Calculated properties

Calculations on HCHO adsorbed on the Ir(111) surface precovered with 7.8 × 10^14 CO/cm² (periodic surface cell of 1.03 square nanometres) with rev-vdW-DF2 (remark: this method missed its lab check on clean surfaces; the layer rearranges into a higher form than its reference, and a lower one may exist) yield an adsorption energy ΔE_ads (exothermic negative) of -0.70 eV. Calculations on InMe3 adsorbed on GaN(10-10), with one OH on each top Ga and one H on each top N (adsorbed without dissociation, 1.01/nm²) with RPBE-D3//r²SCAN+rVV10 (remark: not checked against measurements; at best metastable, as a reacted form is lower in r2SCAN+rVV10) yield an adsorbate binding energy E_b (more negative = stronger binding) of -0.76 eV. Calculations on acetic acid adsorbed on bare tetragonal SrTiO3(001), TiO2-ended (coverage 0.83 per nm², intact) with RPBE-D3//r²SCAN+rVV10 (remark: the real surface's reconstruction is left out; at best metastable, as a reacted form is lower in r2SCAN+rVV10) yield an adsorbate binding energy E_b (more negative = stronger binding) of -0.74 eV. With rev-vdW-DF2, we obtain for Rh(CH2CHCH2)(CO)2 adsorbed on Si-terminated MnP-type RhSi(011) (axes b < a < c) precovered with 7.6 CH3 per nm² (periodic surface cell of 1.58 square nanometres) (remark: this method missed its lab check on clean surfaces; the layer rearranges into a higher form than its reference, and a lower one may exist; the search may have missed a lower arrangement of the layer) an adsorption energy ΔE_ads (exothermic negative) of -0.79 eV and a ΔE_ads relative to the clean surface (positive = weaker adsorption) of 2.03 eV.